Simulation summary

* Si(001)-(2×1) with SB steps lacking rebonded edge atoms and H passivation away from the reaction site, reaction Si2H6(g) → Si2H5* + H* (dissociative adsorption) at two neighbouring atoms of a step's edge (bare Si and bare Si), lateral cell area of 4.73 nm²: r2SCAN+rVV10 (remark: its electronic state is in doubt) transition-state interatomic distance of the Si–Si bond made in the reaction 3.05 angstrom, R(H-Si) in the transition-state geometry, new bond 2.17 angstrom, transition-state interatomic distance of the Si–H bond broken in the reaction 1.57 angstrom, lower limit of the transition-state imaginary frequency 366 cm-1